Crystal  Symmetry  Case  Method  Remark  Result
CuAsS₄  #12  -  HSE06+D3(BJ)  -  calculated energy band gap 0.00 eV
Pb₆S₂SeTe₃  #47  -  DFT-HSE06  -  calculated smallest valence-to-conduction band gap at the same k-point 0.502 eV
Sc₂TiN₃  #139  -  DFT-r2SCAN  -  electronic density of states near the Fermi level (within about 0.4 eV) 0.234 states/eV per atom
AgCuIn  #139  -  MS-PBEl  -  atomic volume 17.8 Å^3/atom
Sr₂ZrSnO₆  #25  -  SevenNet-l3i5 (machine-learned potential)  without LO-TO splitting  highest-frequency Γ mode without LO–TO splitting 742 cm⁻¹
Ta3Bi4  I4/mmm  -  DFT-r2SCAN  -  atomic volume 26.5 Å^3/atom
Ti5FeZn4  P4/mmm  -  SevenNet-l3i5 (machine-learned potential)  doubtful: it relaxed to a cell whose proportions differ from the given one's by over 8%; without LO-TO splitting  highest-frequency Γ mode without LO–TO splitting 269 cm⁻¹
AgAlSe₂O₈  #12  at p = 2 GPa  DFT-HSE06  -  unit-cell parameter a 8.067 Å; length of lattice vector b 5.296 Å; unit cell dimension c 7.213 Å; ρ 4.540 g/cm^3; mean distance to the closest neighbouring atom 1.718 Å; minimum first-shell coordination distance d_min of Ag 2.468 Å
TaSn₃S₇Te  #156  -  TM  -  electronic density of states near the Fermi level (within about 0.4 eV) 0.336 states/eV per atom
WNb₂S₆  #187  -  DFT (LDA)  -  atomic volume 18.0 Å^3/atom
Ni₅Cu₇  #156  (0001) in-plane biaxial strain of +2.4%  DFT-PBEsol  doubtful  E_strain 13.53 meV per atom
La₂Ir₃CuGa₄  #115  -  r²SCAN+SOC  -  calculated energy band gap 0.00 eV
Al₃W₃Mo₂  #35  -  EAM (force field)  doubtful: it relaxed to a cell whose proportions differ from the given one's by over 8%  atomic volume 16.6 Å^3/atom
Sr₂RuAlO₆  #225  -  BLYP  not the ground state  electronic density of states near the Fermi level (within about 0.2 eV) 0.325 states/eV per atom; spin polarization near E_F 11.80 %; maximum spin magnetic moment on a single atom 1.409 μ_B
Zn₂PSb₃  #36  -  PET-OMAD-S (machine-learned potential)  -  K_0 52 GPa
Sb₃AsBi₁₂  #160  -  PET-OMAD-S (machine-learned potential)  doubtful: it includes the strain energy of another functional's geometry  heat of formation 0.04 eV/atom
Sr₂RuAlSe₆  #225  -  OFR2  -  atomic volume 24.0 Å^3/atom
MnCuCo4Sn2  P4/mmm  +0.75% biaxial strain in the (001) plane  DFT-PBEsol  -  magnetic moment per atom 0.69 μ_B/atom
PbFI  -  isolated sheet, +2% in-plane uniaxial strain perpendicular to the shortest lattice vector, other dimensions fixed  DFT-PBEsol  -  E_vac − E_CBM 4.32 eV
Sr2CoOsO6  I4/m  -  DFT-PBEsol  -  transverse elastic wave velocity in the polycrystal 2.049 km s⁻¹; Debye temperature derived from elastic moduli 303.4 K
LiGa3As2Se2  P-4m2  -  DFT-HSE06  -  heat of formation -0.74 eV/atom
ScAsO3  R3m  -  DFT-r2SCAN  -  Debye temperature derived from elastic moduli 399.1 K
Ca₄PdCuZn₂  #187  -  rVV10  -  softest optical mode frequency at q = 0 (negative if unstable) 30.95 cm⁻¹
Al₂B₂P₃As  #156  -  r²SCAN+SOC  -  atomic volume 16.5 Å^3/atom